With r2SCAN+rVV10, we obtain for ScMg (P4/mmm) (remark: doubtful: the cell and its end members may not have kept one structure) an alloy formation energy referenced to the P63/mmc phases of scandium and magnesium of -57.15 meV/atom.